Li substituting for Ga paired with Mn substituting for Ga in gallium nitride (GaN) (charge +1, spin 1/2, about Cs symmetry, nucleus: Li with 3 N at 1.93 to 2.11 Å, part of the defect, 3.01 Å from the atom with the most spin) was studied in r²SCAN on HSE06 geometries (remark: the ground state is unsure; may not be the lowest state of this charge; may be spin-contaminated), where its isotropic ⁷Li hyperfine coupling a equals 10.0 MHz, its axial ⁷Li hyperfine coupling b (A∥ = a + 2b) equals -2.38 MHz, its quadrupole coupling eQVzz/h of ⁷Li equals 0.34 MHz and its net spin on the atom (in its Voronoi cell) equals -0.015 electrons. CCC adsorbed on Al/Cu-terminated η2-CuAl(001) (axes b < c < a) was studied in optB88-vdW//rev-vdW-DF2 (remark: the same calculation in rev-vdW-DF2 missed its lab check), where its formation energy (against CH4(g) and H2(g)) equals 6.36 eV.